Formula; Case; Method; Remark; Result
pristine Ru(0001); bis(ethylbenzene)molybdenum adsorbed, at a gas pressure of 10 Pa, in a 1.01 nm² simulation cell; transition-state theory on r2SCAN+rVV10; "a structure isn't fully relaxed; crowded by its periodic images; the adsorbed molecule has a nearly broken bond"; log10(θ) at adsorption-desorption equilibrium for the intact molecule, 250 °C, reactions ignored 0.0
amorphous Al₂O₃ with 7.2 OH/nm²; "MoO2Cl2 adsorbed on a full inhibitor layer of hexafluoroacetylacetone (enol) (bound by Hhfac + OH* → C5HO2F6* + H2O; 2.7 per nm²), at a gas pressure of 10 Pa, in a 1.11 nm² simulation cell"; transition-state theory on rev-vdW-DF2//r2SCAN+rVV10; "not checked against measurements; one patch of a glass that a learned potential made; the slab has a lower form; with estimated vibrations"; log10(θ) at adsorption-desorption equilibrium for the intact molecule, 400 °C, reactions ignored -10.6